Within HSE06@PBE, HfSn2S6 (space group C2/m) is found to have a calculated bandgap energy of 1.37 eV.

ZnSiO3 (space group Ibam) (+2.4% uniaxial strain along [001]) was studied in r2SCAN, where its calculated bandgap energy equals 3.81 eV.